[PBEsol on rescaled r2SCAN geometries] ruthenium (#194), interstitial N paired with Ti substituting for Ru, supercell of 96 sites, pair distance 3.36 Å, 3 shared host neighbours, N with 6 neighbouring Ru (remark: not checked against measurements): binding energy E_b (positive values indicate an attractive interaction) = 0.179 eV
[r²SCAN] molybdenum (#229), interstitial H paired with Si substituting for Mo, supercell, N_sites = 108 (remark: not checked against measurements): binding energy E_b in the most energetically favorable arrangement identified (positive values indicate attraction) = 0.040 eV
[r2SCAN+rVV10] one Pb atom on free-standing monolayer 1H-MoTe2 with one Te vacancy in the upper face (remark: this method missed its lab check): E_bind at the most favourable binding site, free-atom reference, positive when bound = 3.68 eV, transition-state energy for penetration relative to the free atom = 0.64 eV, adsorption energy at the most stable site relative to bulk Pb, negative if more stable than the bulk = -0.58 eV, saddle-point energy for Pb permeation through the sheet, relative to bulk Pb = 3.74 eV, most favourable site energy, adatom on the perfect sheet taken as zero = -2.55 eV, ΔE_TS for passing through the sheet (ref. adatom on pristine sheet) = 1.77 eV
[PBEsol on rescaled r2SCAN geometries] copper (#225), pair of W atoms, each substituting for Cu,, 108-site cell, d_pair = 2.48 Å, site-to-site distance 2.53 Å, 4 host neighbors in common (remark: the same calculation in r2SCAN missed its lab check on indium's pairs in Cu and Ag; the interaction reaches far, so further shells and periodic images may matter): binding energy E_b (positive values indicate an attractive interaction) = 0.994 eV
[HSE06+rVV10 on r2SCAN+rVV10 geometries] lone Cd atom on free-standing graphene with a N–O alternately co-doped double vacancy (4 rim atoms substituted) (remark: the same calculation in r2SCAN+rVV10 missed its lab check; may not be converged): E_bind at the most favourable binding site, free-atom reference, positive when bound = 0.06 eV, transition-state energy for penetration relative to the free atom = 1.13 eV, most favourable site energy, adatom on the perfect sheet taken as zero = 0.12 eV, ΔE_TS for passing through the sheet (ref. adatom on pristine sheet) = 1.30 eV
[RPBE on rescaled r2SCAN geometries] nickel monosilicide (#62), interstitial H paired with As substituting for Si, MnP-type structure, 96-site supercell, separation 3.77 Å, 1 shared host neighbour, H with 3 Ni and 2 Si neighbours (remark: not checked against measurements): binding energy E_b (positive values indicate an attractive interaction) = -0.003 eV